First-principles data

| Formula | Space group | Case | Method | Remark | Result |
|---|---|---|---|---|---|
| AgCl6CrCs2 | P-3m1 | uniaxially strained by +1% along [11-20] | DFT-PBE | - | average transverse strain -0.184 % |
| MoSi4W | Cmmm | (100) in-plane biaxial strain of +1.5% | DFT (LDA) | without LO-TO splitting | highest optical phonon frequency at Γ 425 1/cm |